{"compound": "Ge2Te", "space_group": "Cmcm", "system": "on the lattice of Si2Te", "method": "rVV10", "density of states within about 0.2 eV of the Fermi level [states/eV per atom]": 0.218}
{"compound": "cubic intermetallic Hf3Pt", "space_group": "Pm-3n", "system": "on the lattice of Ti3Pt", "method": "DFT-r2SCAN", "density of states within about 0.2 eV of the Fermi level [states/eV per atom]": 0.876}